First-principles data

HSE06-D3(BJ)//r²SCAN+rVV10 gives the reaction O-H* + O-TaCl4* → (O)2TaCl3* + HCl (later ligand exchange; following O-H* + TaCl5 → O-TaCl4* + HCl; the grafted Ta is bonded to one O and one OH of the surface) on amorphous InGaZnO4 with a surface OH density of 6.9 nm⁻² (simulation cell of area 1.16 nm²) (remark: not checked against measurements; one patch of a glass that a learned potential made) an energy of reaction including desorption of the gaseous product of 0.88 eV, an energy of reaction to the adsorbed products, without desorption of 0.63 eV and a ΔE for desorption of the volatile product of 0.25 eV. PBEsol gives the band of the symmetric Ru-Si stretch of Si bonded to three Ru (one mode per cell) at the reacting site after the step SiH2* → SiH* + H* (earlier: SiH4 dissociates at its bond to H, then the fragment gives H to the face) on adsorbate-free Ru(0001) (simulation cell of 1.0 nm²) (remark: not checked against measurements; one H had left the Si atom beforehand, which the equation doesn't show; the product may have lower forms) an IR intensity per cell with the field normal to the surface of 0.2 km/mol. HSE06-D3(BJ)//r²SCAN+rVV10 gives the reaction Sb(CH3)3(g) → Sb(CH3)2* + CH3* (dissociative adsorption; Sb(CH3)2 goes to the Sb atom and CH3 to the Al atom) at two bonded surface atoms (bare Al and bare Sb) on AlSb(110) surface without adsorbates (surface supercell of 1.61 nm²) (remark: r2SCAN+rVV10 missed its lab check on barriers; a higher saddle may lie on the way) a ΔE‡ (from the adsorbed state) of 1.84 eV, an energy of the transition state above the separated reactants of 0.33 eV and a reverse barrier of 2.37 eV. LAK on r²SCAN geometries gives an O atom (bonded to 1 Ga and 3 Zn at 1.82 to 2.11 Å) in amorphous Ga-Zn-O with Ga:Zn = 1:5 (defect-free quenched configuration #6) (remark: such values missed their lab check; a learned potential made the glass) a ¹⁷O C_Q of 2.25 MHz. rev-vdW-DF2 predicts that the band of the symmetric N-C stretch of CH3 bonded to N (4 modes per cell) at the reacting site after the step Hf(NMe2)4 → Hf(NMe2)3* + NMe2* on adsorbate-free Ir(111) (simulation cell of 1.0 nm²) (remark: such values missed their lab check in r2SCAN+rVV10; the product may have lower forms) has an intensity-weighted band center in the harmonic approximation of 935 cm-1. PBEsol gives rock-salt AlN co-doped with 4.17 at.% B and 4.17 at.% Y (cation basis) (σ = 0, single SQS configuration, Al44B2Y2N48) (remark: the same calculation in r2SCAN+rVV10 missed its lab check) a relative energy with respect to the wurtzite phase of 263.9 meV per formula unit. r²SCAN predicts that an O atom (bonded to 2 Ga and 2 Zn; 3.39 Å from the defect) at interstitial H (charge +1; as a hydroxyl; nearest metals Ga at 2.4 Å, Zn at 2.4 Å, Ga at 2.7 Å, Ga at 2.7 Å and Zn at 2.9 Å) in amorphous Ga-Zn oxide (Ga:Zn = 1:1) (remark: not checked against measurements; a learned potential made the glass; includes a lasting rearrangement of the glass; without the cell's charged background, about 0.2 eV higher per unit of positive charge; with the core hole its sign may differ) has an initial-state O 1s core-level shift (CLS) from the mean O binding energy in the defect-free film of 0.08 eV and a defect-induced initial-state shift in the O 1s binding energy of the same atom of 0.04 eV. optB88-vdW//rev-vdW-DF2 gives the dissociation of adsorbed SiH3CH3 into adsorbed SiH2CH3 and H on the Co-covered, Si-terminated CoSi2(111) surface (5.4 Co nm⁻²) (A = 1.12 nm²) (remark: not checked against measurements; an adsorbed state may be short-lived; it may split as it lands) a reaction energy with each species adsorbed separately of -0.46 eV. r²SCAN+rVV10 predicts that the reaction O-SiH2Me* + O3 → O-SiH2(OOOMe)* (oxidant's insertion; following O-H* + SiH3Me → O-SiH2Me* + H2; the grafted Si is bonded to one O of the surface) on α-cristobalite SiO2(101) surface with a single-silanol density of 4.9 nm⁻² (surface supercell of 1.63 nm²) (remark: not checked against measurements; a lower path may exist; one determinant describes ozone poorly) has a ΔE‡ (from the adsorbed state) of 0.71 eV, an energy of the transition state above the separated reactants of 0.38 eV, a reverse barrier of 3.43 eV and an energetic span of the reaction path (largest rise from any state to a later one) of 0.71 eV. r²SCAN on HSE06 geometries gives Ge on La's site next to Y on La's site in hexagonal La2O3 (space group P-3m1) (charge 0, spin 1/2, about Cs symmetry) (remark: this charge is never the stable one) a summed spin population Σρ(Ge) of 0.43 electrons, a summed spin population Σρ(La) of 0.06 electrons, a summed spin population Σρ(O) of 0.51 electrons and a summed spin population Σρ(Y) of 0.00 electrons. HSE06 predicts that a Si atom (bonded to 4 O at 1.58 to 1.73 Å; 2.6 Å from the defect's centre; 0.7 Å into the amorphous SiO2 from the interface) at an O vacancy (charge +2; 1.9 Å into the amorphous SiO2 from the interface) in a stack of monoclinic HfO2(001) film on an amorphous SiO2 substrate (remark: one small model of the interface; includes a wider rearrangement of the stack) has a ground-state IAO charge of Si of 1.75 e. HSE06 on r²SCAN geometries gives an O atom (bonded to 1 In and 3 Zn; 3.05 Å from the defect) at an O vacancy holding two H (charge +2; as one H on metal and a hydroxyl; the missing O was bonded to 4 Zn; nearest metals Zn at 1.9 Å, Zn at 1.9 Å, Zn at 2.1 Å, Zn at 3.2 Å and Zn at 3.4 Å) in amorphous In-Zn-O with In:Zn = 1:3 (remark: such values missed their lab check; a learned potential made the glass) a ¹⁷O C_Q of 2.60 MHz. rev-vdW-DF2//r²SCAN+rVV10 predicts that the reaction Ga(C2H5)3(g) + H* → Ga(C2H5)2* + C2H6(g) (exchange with a surface group; the molecule's C atom bonds to the surface group's H atom, and the rest of the molecule stays on the surface) at a surface N atom on H-covered InN(000-1) surface (0.75 ML H coverage, 1.30 nm² surface cell) (remark: not checked against measurements) has a ΔE_ads before reaction (negative if bound) of -1.64 eV, an E_rxn (separated products vs. separated reactants) of -0.84 eV, a reaction energy to the adsorbed product state, referenced to the separated reactants, before desorption of -1.10 eV and an energy cost of desorbing the gaseous product from the surface of 0.26 eV. r²SCAN gives a gallium-on-silicon substitution next to a boron-on-carbon substitution in 4H-SiC (space group #186) (4H polytype, charge 0, on the C site with 4 Si at 1.89 Å and the Si site with 4 C at 1.89 to 1.90 Å, atom: Si with 3 C at 1.87 to 1.91 Å and 1 B at 1.92 Å, 1.9 Å from the defect) a net Bader charge on Si in the ground state of 2.65 e and a shift in the QTAIM atomic charge of Si from its value in the defect-free crystal of -0.12 e. PBEsol on r²SCAN geometries predicts that interstitial Ge in TiB2 (space group P6/mmm) (remark: not checked against measurements; may not be converged with the cell's size; it pushes an atom of B off its site) has a solution energy of Ge relative to bulk Ge of 9.45 eV. DD-PBE0 on r²SCAN geometries predicts that one additional Co atom in an amorphous SiOₓ network with x = 1.5 (q = 0, ensemble mean over amorphous models, lowest-energy site in each) (remark: not checked against measurements; the glass is a bond-switching model) has an incorporation energy relative to an isolated Co atom of -0.11 eV.